β-Si3N4(0001) with 6.0 NH2 and 6.0 NH per nm², etch step (*N)2(*NH)GeF + HF(g) + H2O(g) → (*N)2GeF2···*NH2 + H2O(g) (HF adding across the Ge-N back bond (to *NH), with H2O as the proton's relay; Ge in place of the reacting Si atom), 1.50 nm² cell | r2SCAN+rVV10 (remark: this method missed its lab check on barriers; a proton is already shared or passed in the adsorbed state) | ΔE‡ relative to the adsorbed reactants: 1.16 eV | overall reaction barrier, taken as the greatest climb from any state to a later one on the energy profile including desorption: 1.22 eV
the reaction Ru(CO)4* → Ru(CO)3* + CO* on Al/Ru-terminated RuAl(110) | harmonic transition-state theory on rev-vdW-DF2 (remark: this method missed its lab check on barriers; the barrier may be far too high, as the path may not begin at the reactant's lowest pose; it probably has a faster way to split; the saddle is mainly another motion than the bond's breaking; further bonds break past the saddle) | log10 of the backward rate constant in site⁻¹ s⁻¹ at 300 °C and unit coverages: 8.4 | log10 of the fraction of gas-phase collisions with the surface that lead to reaction at 300 °C: 0.0
4H-silicon carbide in No. 186, Ag incorporated on the Si sublattice, 4H polytype, charge +1, spin 1, on the hexagonal site of Si, about C1 symmetry, nucleus: Si with 4 C at 1.86 to 1.89 Å, 1.86 Å from the atom with the most spin | PBEsol on HSE06 geometries | net spin within the atom's Voronoi cell: 0.012 electrons
one Cl atom on free-standing graphene with a single C vacancy whose 3 rim atoms are replaced by N | rev-vdW-DF2 on r2SCAN+rVV10 geometries (remark: r2SCAN+rVV10 missed the one such barrier measured; bonds of the sheet break open; the atom probably desorbs more easily than it passes; partly strain, at r2SCAN+rVV10's lattice constant) | through-sheet diffusion barrier measured from the landing position: 5.38 eV